According to r²SCAN+D3(BJ)-ATM, a (10-10)-oriented surface of trigonal TiK2F6 [P-3m1] (4.9 Å thick film) has an electron affinity of 2.25 eV.